the aqueous cleavage of the Ge-Ge bond of GeH2(GeH3)-GeH3 (a cluster model of germanium) by HO2⁻ (keeping its O-O bond), 3 further explicit waters, etchant at 1 mol/L, direct path with no adduct / r²SCAN-D4/SMD//B3LYP-D4 (remark: this method missed its lab check; no saddle was found, so a constrained structure stands in for it; a structure keeps a stray imaginary mode) / ΔG‡ of the first step (concerted Ge–O formation and Ge–Ge cleavage) measured from the separated reactants at 25 °C 98.0 kJ mol⁻¹
the aqueous cleavage of the Si-O bond of Si(OSi(OH)3)2(OH)-OSi(OH)3 (a cluster model of SiO2) by OH⁻, 3 further explicit waters, etchant at 1 mol/L, associative path / r²SCAN-D4/SMD//B3LYP-D4 (remark: this method missed its lab check; in ωB97M-V/SMD it lies below a neighboring minimum, so is no barrier from that side) / ΔG‡(TS1) vs. separated reactants (Si–O formation, 25 °C) 11.2 kJ mol⁻¹ / Gibbs free energy of the second transition state (H transfer) relative to the separated reactants at 25 °C -1.0 kJ mol⁻¹
aqueous-phase hydrolytic cleavage of the Si–Cl bond of SiH<sub>3</sub>-Cl with H<sub>3</sub>O⁺ as the acid, with 3 extra explicit water molecules and 1 M etchant, via an associative route / ωB97M-V/C-PCM//B3LYP-D4 (remark: this method missed its lab check; no saddle was found, so a constrained structure stands in for it; probably too high, as the hydronium must stay beside the bond) / ΔG‡(TS1) vs. separated reactants (Si–O formation, 25 °C) 64.8 kJ mol⁻¹
aqueous cleavage of the Si-O bond of Si-OH at a corner of the cage Si4O6, whose other corners bear H (a cluster model of SiO2) by H3PO4, with 3 extra explicit water molecules and 1 M etchant, via an associative route / LC-ωPBE-D3(BJ)/SMD//B3LYP-D4 (remark: this method missed its lab check; in ωB97M-V/SMD it lies below a neighboring minimum, so is no barrier from that side) / ΔG‡(TS1) vs. separated reactants (Si–O formation, 25 °C) 34.6 kJ mol⁻¹
reaction SiF<sub>3</sub>-OSi(CH<sub>3</sub>)<sub>3</sub> + OH⁻ (aqueous Si–O cleavage, cluster model for silylated oxides or low-k films), with 3 extra explicit water molecules and 1 M etchant, via an associative route / ωB97M-V/C-PCM//B3LYP-D4 (remark: this method missed its lab check; no saddle was found, so a constrained structure stands in for it) / ΔG at 25 °C from the separated reactants to the first transition state (Si–O bond formation with hydrogen transfer) 44.3 kJ mol⁻¹
Si–H oxidation in Si(GeH<sub>3</sub>)(SiH<sub>3</sub>)(OH)–H (SiGe cluster model) by H<sub>2</sub>O<sub>2</sub>(aq), multistep oxidation in 1 M etchant with 3 extra explicit solvent waters / r²SCAN-D4/SMD//B3LYP-D4 (remark: this method missed its lab check; in ωB97M-V/SMD it lies below a neighboring minimum, so is no barrier from that side) / ΔG at 25 °C from the separated reactants to the first transition state (Si–O bond formation with hydrogen transfer) 56.0 kJ mol⁻¹
reaction of the H<sub>2</sub>PO<sub>4</sub>⁻ anion with SiF<sub>3</sub>–OSiH<sub>3</sub> (model compound for SiO<sub>2</sub>) that cleaves the Si–O linkage in water, with 3 extra explicit water molecules and 1 M etchant, via an associative route / LC-ωPBE-D3(BJ)/SMD//B3LYP-D4 (remark: this method missed its lab check; no saddle was found, so a constrained structure stands in for it) / ΔG‡(TS1) vs. separated reactants (Si–O formation, 25 °C) 24.6 kJ mol⁻¹
In-N bond breaking by HCl(aq) in InN modeled as an In(OH)<sub>2</sub>(H<sub>2</sub>O)-NHIn(OH)<sub>2</sub>(H<sub>2</sub>O) cluster, route starting with metal binding of the new group, in 1 M pre-associated etchant with 3 extra explicit solvent waters / r²SCAN-D4/SMD//B3LYP-D4 (remark: this method missed its lab check; no saddle was found, so a constrained structure stands in for it; includes the metal's uptake of water; the metal may hold too few waters; forms with a further bridge, which can be much lower, were left out) / ΔG‡(TS1) vs. separated reactants (In–Cl formation, 25 °C) -58.9 kJ mol⁻¹